Simulation summary

* BiSeO (I4/mmm, no. 139): PBEsol (remark: doubtful: the gap is so narrow that the bands may be inverted) effective mass of electrons 0.25 m_0
* Sr2CaSbBr3 (P4/mmm, no. 123): PBEsol effective mass of electrons 0.38 m_0
* Sr2CdPSb (Cmc21): PBEsol effective mass of electrons 0.13 m_0
* Hg3ZnSe4 (I-42m): HSE06 effective mass of electrons 0.03 m_0
* Ga4AsPSb2 (I-4, no. 82): r2SCAN effective mass of electrons 0.05 m_0
* SbGaO3 (Pcca, no. 54): r2SCAN effective mass of electrons 0.37 m_0
* Cu2CrS4 (P-42m, no. 111): r²SCAN+rVV10 effective mass of electrons 2.17 m_0
* SbVO4 (I41/amd, no. 141): HSE06 effective mass of electrons 0.90 m_0
* ScInN2 (P-4m2): r2SCAN effective mass of electrons 0.28 m_0
* Ga2Se5 (I4/m, no. 87): LDA effective mass of electrons 0.18 m_0
* Cu2In2S3Te (C2, no. 5): HSE06 effective mass of electrons 0.13 m_0
* SrLa2Se4 (Fd-3m, no. 227): PBEsol effective mass of electrons 0.59 m_0
* MgHg4S5 (R3m): r²SCAN+rVV10 (remark: doubtful: the gap is so narrow that the bands may be inverted) effective mass of electrons 0.04 m_0
* Na2LiInI4 (I4/mmm, no. 139): r2SCAN effective mass of electrons 0.26 m_0
* CdHg2Zn2S5 (R3m, no. 160): mBJ effective mass of electrons 0.21 m_0
* SrSn2Te3 (P-3m1, no. 164): BLYP effective mass of electrons 0.18 m_0
* Rb2CdBr4 (I4/mmm, no. 139): HSE06 effective mass of electrons 0.42 m_0
* HgB2C8P8 (P-3m1, no. 164): r²SCAN+D3(BJ) effective mass of electrons 1.29 m_0
* Na4H2O2BrCl (Pm, no. 6): mTASK effective mass of electrons 0.48 m_0
* Cs2RbKCl2F2 (P2/m): r²SCAN+D3(BJ) effective mass of electrons 0.46 m_0
* LaBiO2Cl2 (P4mm, no. 99): HSE06 effective mass of electrons 0.33 m_0
* Mg3PI3 (Pm, no. 6): PBEsol effective mass of electrons 0.22 m_0
* KNaMgTe2 (I-4m2, no. 119): PBEsol effective mass of electrons 0.20 m_0
* Cu2CdSiSTe3 (Cm): PBEsol (remark: doubtful) effective mass of electrons 0.08 m_0